DFT results

Crystal  Space group  Case  Functional  Result
Mn2HgSeTe2  P3m1  on the lattice of Zn2HgSeTe2  DFT-PBEsol  mean distance to the nearest neighbour 2.596 Å; mean distance from the Mn site to its 4 nearest neighbours 2.610 Å
NbTa2C3  Immm  -3.6% strain along the [100] axis, no transverse cell relaxation  DFT-PBEsol  mean distance to the nearest neighbour 2.180 Å; shortest distance from Ta to its first shell of neighbours 2.175 Å; longest distance from Ta to its first shell of neighbours 2.223 Å
InP  -  (001) biaxial strain, ε_∥ = +1%, ε_⊥ = 0  DFT-PBE  mean distance to the nearest neighbour 2.597 Å; shortest distance from In to its first shell of neighbours 2.597 Å; longest distance from In to its first shell of neighbours 2.597 Å
InS  Fm-3m  on the lattice of InSe  DFT-PBE  mean distance to the nearest neighbour 2.957 Å; mean distance from the S site to its 6 nearest neighbours 2.957 Å
GeO2  P4_2/mnm  keeping the TiO2 lattice  DFT-PBE  mean distance to the nearest neighbour 1.932 Å; mean distance from the Ge site to its 6 nearest neighbours 1.970 Å
AgAl3  P4/mmm  -3% biaxial strain in the (001) plane, other dimensions held  DFT-PBE  mean distance to the nearest neighbour 2.802 Å; shortest distance from Al to its first shell of neighbours 2.802 Å; longest distance from Al to its first shell of neighbours 2.830 Å
TiZrPb2O6  Pmm2  [001]–[100] shear strain: +1.5%  DFT-PBE  mean distance to the nearest neighbour 2.034 Å; shortest distance from Zr to its first shell of neighbours 1.960 Å; longest distance from Zr to its first shell of neighbours 2.126 Å
NbTe2  -  two-dimensional (2D) nanosheet  DFT-PBE  mean distance to the nearest neighbour 2.814 Å; height between the outermost atoms 3.712 Å; lattice constant a 3.663 Å; mean distance from the Te site to its 3 nearest neighbours 2.814 Å
Nb3Au2S6Te  Amm2  keeping the Ag2Nb3S6Te lattice  DFT-PBEsol  mean distance to the nearest neighbour 2.466 Å; mean distance from the Au site to its 2 nearest neighbours 2.464 Å
Bi3SbTe6  -  two-dimensional (2D) nanosheet, strained -2.4% along both in-plane axes  DFT-PBEsol  mean distance to the nearest neighbour 3.018 Å; height between the outermost atoms 7.677 Å; shortest distance from Sb to its first shell of neighbours 2.926 Å; longest distance from Sb to its first shell of neighbours 3.175 Å
Al2Ga3InAs6  C2  [001]–[010] shear strain: +1.8%  DFT-PBE  mean distance to the nearest neighbour 2.499 Å; shortest distance from Al to its first shell of neighbours 2.483 Å; longest distance from Al to its first shell of neighbours 2.515 Å
ZnCdMg2O4  P3m1  [1-100]–[0001] shear strain: +2.25%  DFT-PBEsol  mean distance to the nearest neighbour 1.992 Å; shortest distance from Mg to its first shell of neighbours 1.963 Å; longest distance from Mg to its first shell of neighbours 2.000 Å
HgCd2F6  P-3m1  (0001) biaxial strain, ε_∥ = +3%, ε_⊥ = 0  DFT-r2SCAN  mean distance to the nearest neighbour 2.362 Å; shortest distance from Cd to its first shell of neighbours 2.327 Å; longest distance from Cd to its first shell of neighbours 2.416 Å
CoHfSi  F-43m  keeping the VCoSi lattice  DFT-PBEsol  mean distance to the nearest neighbour 2.322 Å; mean distance from the Hf site to its 4 nearest neighbours 2.322 Å
InFeCo2  P4/mmm  keeping the Co2FeAl lattice  DFT-PBE  mean distance to the nearest neighbour 2.435 Å; mean distance from the In site to its 8 nearest neighbours 2.574 Å
HfF2I2  P2/m  keeping the HfF2Br2 lattice  PBE+D3(BJ)  mean distance to the nearest neighbour 2.314 Å; mean distance from the I site to its first shell of neighbours 2.687 Å